## GeS2 [I-42d]
PET-OMat-S (machine-learned potential) results
GH: 15.10 GPa
Hill Young's modulus EH: 36.56 GPa
elastic constant C11: 41.46 GPa
elastic constant C12: 2.46 GPa
elastic constant C13: 17.28 GPa
elastic constant C33: 33.80 GPa
experimental value: GeS2 (amorphous): shear modulus = 8.9 GPa, Young's modulus = 20 GPa

## ordered CaMg2Se1.5S1.5 [P2/c], 2 + 2 superlattice
SCAN results
orientationally averaged effective hole mass (harmonic average): 0.516 m_0

## ordered TiMg0.5Zn0.5Ga [P-3m1], 2 + 2 superlattice
DFT (LDA) results
mean atomic volume: 15 Å³/atom

## Ta2WAl [P4/mmm]
RPA@r2SCAN results
ΔEf: -0.1 eV/atom

## AuAlZn [P4/mmm], 2 + 2 superlattice
optPBE-vdW results
ΔEf: -0.3 eV/atom

## D03 TaW3
DFT-r2SCAN results
mean atomic volume: 16 Å³/atom

## ZrSeTe [P-3m1]
r2SCAN+D3(BJ) results
lattice parameter along the a axis: 3.889 Å
unit-cell parameter c: 12.95 Å
crystallographic density Dx: 5.830 g/cm3
mean nearest-neighbour distance: 2.759 Å
mean nearest-neighbour (NN) distance of zirconium for a coordination number of 6: 2.797 Å

## Ti2MoCu [P4/mmm]
PET-OMat-S (machine-learned potential) results
GH: 36.95 GPa
Hill Young's modulus EH: 101.8 GPa
elastic constant C11: 209.3 GPa
elastic constant C12: 128.3 GPa
elastic constant C13: 92.62 GPa
elastic constant C33: 206.4 GPa

## ordered GaTe0.5Se0.5, freestanding sheet, two layers, parallel, Se over a hollow
HSEsol results
theoretical smallest direct gap: 1.682 eV

## ordered Cd0.5Hg0.5S [P4/nmm], 2 + 2 superlattice
DFT-PBEsol results
mean atomic volume: 20 Å³/atom

## Fe3CuBi2Sb2Te4 [Pm], 1 + 1 superlattice
AM05 results
remark: not the ground state
magnetization M: 0.7 Bohr magnetons per atom

## CuIrAl4 [Pmmn], 2 + 2 superlattice
DFT (LDA) results
mean atomic volume: 16 Å³/atom